Simulation summary

Compound & Space group & Case & Theory & Remark & Result \\
\hline
Lu$_{2}$NiSn$_{6}$ & Cmmm & structure optimized with r2SCAN, axes chosen so that b > c > a & HSE & - & ballistic conductance per unit area across the (001) plane 0.436 ×10¹⁵ S/m²; ballistic conductance per unit area across the (100) plane 0.506 ×10¹⁵ S/m²; ballistic conductance per unit area across the (010) plane 0.236 ×10¹⁵ S/m²; ballistic conductance per unit area across the (110) plane 0.500 ×10¹⁵ S/m²; ballistic conductance per unit area across the (101) plane 0.454 ×10¹⁵ S/m²; ballistic conductance per unit area across the (011) plane 0.432 ×10¹⁵ S/m² \\
NiPdSi & P$\bar{6}$2m & r2SCAN lattice parameters and atomic positions & GGA-PBEsol & - & ballistic conductance per unit area across the (0001) plane 0.452 ×10¹⁵ S/m²; ballistic conductance per unit area across the (10$\bar{1}$0) plane 0.361 ×10¹⁵ S/m²; ballistic conductance per unit area across the (11$\bar{2}$0) plane 0.369 ×10¹⁵ S/m²; ballistic conductance per unit area across the (10$\bar{1}$1) plane 0.419 ×10¹⁵ S/m² \\
Ca & Im-3m & - & LAK & not checked against measurements; the lattice has imaginary phonons at 295 K in one or more functionals & ballistic conductance per unit area across the (001) plane 0.715 ×10¹⁵ S/m²; ballistic conductance per unit area across the (110) plane 0.698 ×10¹⁵ S/m²; ballistic conductance per unit area across the (111) plane 0.675 ×10¹⁵ S/m²; direction-averaged specific Sharvin conductance 0.698 ×10¹⁵ S/m² \\
Cu$_{2}$Cd Laves phase & P6$_{3}$/mmc & r2SCAN lattice parameters and atomic positions & HSE & - & ballistic conductance per unit area across the (0001) plane 0.674 ×10¹⁵ S/m²; ballistic conductance per unit area across the (10$\bar{1}$0) plane 0.837 ×10¹⁵ S/m²; ballistic conductance per unit area across the (11$\bar{2}$0) plane 0.861 ×10¹⁵ S/m²; ballistic conductance per unit area across the (10$\bar{1}$1) plane 0.816 ×10¹⁵ S/m² \\
anti-CdI2-type dititanium oxide & - & r2SCAN lattice parameters and atomic positions & LAK & - & ballistic conductance per unit area across the (0001) plane 0.580 ×10¹⁵ S/m²; ballistic conductance per unit area across the (10$\bar{1}$0) plane 0.402 ×10¹⁵ S/m²; ballistic conductance per unit area across the (11$\bar{2}$0) plane 0.392 ×10¹⁵ S/m²; ballistic conductance per unit area across the (10$\bar{1}$1) plane 0.435 ×10¹⁵ S/m² \\
ScRh$_{3}$ & Pm$\bar{3}$m & r2SCAN lattice parameters and atomic positions & r2SCAN+SOC & - & ballistic conductance per unit area across the (001) plane 1.02 ×10¹⁵ S/m²; ballistic conductance per unit area across the (110) plane 0.965 ×10¹⁵ S/m²; ballistic conductance per unit area across the (111) plane 0.975 ×10¹⁵ S/m² \\
Na5Sn2 & R-3m & r2SCAN structure & r²SCAN & - & ballistic conductance per unit area across the (0001) plane 0.170 ×10¹⁵ S/m²; ballistic conductance per unit area across the (10$\bar{1}$0) plane 0.231 ×10¹⁵ S/m²; ballistic conductance per unit area across the (11$\bar{2}$0) plane 0.228 ×10¹⁵ S/m²; ballistic conductance per unit area across the (10$\bar{1}$1) plane 0.231 ×10¹⁵ S/m² \\
LuNiGa$_{2}$ & Cmcm & structure optimized with r2SCAN, axes chosen so that b > c > a & r2SCAN+SOC & - & ballistic conductance per unit area across the (001) plane 0.347 ×10¹⁵ S/m²; ballistic conductance per unit area across the (100) plane 0.558 ×10¹⁵ S/m²; ballistic conductance per unit area across the (010) plane 0.370 ×10¹⁵ S/m²; ballistic conductance per unit area across the (110) plane 0.540 ×10¹⁵ S/m²; ballistic conductance per unit area across the (101) plane 0.522 ×10¹⁵ S/m²; ballistic conductance per unit area across the (011) plane 0.400 ×10¹⁵ S/m² \\
SnTa3S6 & P63/mcm & r2SCAN structure & r²SCAN & - & ballistic conductance per unit area across the (0001) plane 0.0559 ×10¹⁵ S/m²; ballistic conductance per unit area across the (10$\bar{1}$0) plane 0.249 ×10¹⁵ S/m²; ballistic conductance per unit area across the (11$\bar{2}$0) plane 0.250 ×10¹⁵ S/m²; ballistic conductance per unit area across the (10$\bar{1}$1) plane 0.236 ×10¹⁵ S/m² \\
BaPd & Cmcm & r2SCAN structure, axes a < c < b & LAK & - & ballistic conductance per unit area across the (111) plane 0.0823 ×10¹⁵ S/m² \\
NaTl (sodium thallide) & Cmcm & crystal structure from r²SCAN, lattice constants ordered c < b < a & HSE & - & ballistic conductance per unit area across the (111) plane 0.468 ×10¹⁵ S/m² \\
TaRuSi & Ima2 & r2SCAN-optimized geometry with lattice parameters c < a < b & r2SCAN+SOC & - & ballistic conductance per unit area across the (001) plane 0.163 ×10¹⁵ S/m²; ballistic conductance per unit area across the (100) plane 0.443 ×10¹⁵ S/m²; ballistic conductance per unit area across the (010) plane 0.174 ×10¹⁵ S/m²; ballistic conductance per unit area across the (110) plane 0.385 ×10¹⁵ S/m²; ballistic conductance per unit area across the (101) plane 0.317 ×10¹⁵ S/m²; ballistic conductance per unit area across the (011) plane 0.172 ×10¹⁵ S/m² \\